Simulation summary

Q: What does HSE06 on r2SCAN geometries give for Cl-doped CdTe (F-43m, 9.0×10²⁰ cm⁻³, 6.25% of Te sites substituted) (neutral dopants in a periodic supercell, lattice constants fixed at the undoped r2SCAN+rVV10 values, without SOC) (remark: this method missed its lab check; the mass is rough, as the band is strongly mixed; the sampled k-points may miss some valleys)?
A: The electron conductivity effective mass is 0.371 m_e and the unscreened plasma frequency is 1.83 eV.

Task: estimate the r2SCAN result for MgZnO2 in space group Pmc2₁ with 3.12% Si substitution on the Mg sublattice, 6.6×10²⁰ cm⁻³ (ordered alloy, neutral dopants in a periodic supercell, undoped r2SCAN lattice parameters, without SOC) (remark: the same calculation in HSE06 missed its lab check).
Answer: electron conductivity effective mass 0.505 m_e and unscreened plasma frequency 1.90 eV

Q: What does HSE06 on r2SCAN geometries give for rutile GeO2 (P42/mnm) with H/(H+O) = 2.08% (1.5×10²¹ cm⁻³) (neutral dopants in a periodic supercell, undoped r2SCAN lattice parameters, without SOC) (remark: this method missed its lab check; the mass is rough, as the band is strongly mixed)?
A: The electron conductivity effective mass is 0.730 m_e and the unscreened plasma frequency is 1.68 eV.